r²SCAN+rVV10 run on bare, unpassivated (100) TiN, Al atom (in C4H10Al; bonded to 2 C, and to N and Ti of the surface) of the adsorbed product of the step AlEt3 → AlEt2* + Et*, areal coverage of 0.86 per square nanometer (remark: the product may have lower forms) finished: distance from Al to its nearest bonded C neighbour = 2.00 Å, maximum Al–C bond length = 2.01 Å, d(Al–N_surf) = 1.92 Å, d(Al–Ti_surf) = 2.70 Å, Δz above the uppermost heavy atom of the adsorbate-free surface = 1.9 Å